SCAN run on spinel LiV₂O₄ finished: max. atomic moment = 1.16 Bohr magnetons, magnetisation μ0M = 0.51 T, unsigned degree of spin polarisation at EF = 99 %, energy by which FM order is favored over the best competing order = 6 meV per magnetic atom
r2SCAN meta-GGA run on cubic VMo (Fd3̄m) finished: bulk modulus = 235 GPa
r2SCAN meta-GGA run on tetragonal Cu₄SiAsSe₄ (I4̄) finished: photon-energy span of the hyperbolic band = 0.00 eV, chroma in the L*a*b* color space = 13, perceptual lightness L* = 50, a* (CIE 1976 L*a*b*) = 11, CIE 1976 colour parameter b* = -7, smallest principal value of ħω_p = 2.12 eV
r2SCAN meta-GGA run on KBiO3 (R-3c) finished: average volume per atom = 14.6 Å3/atom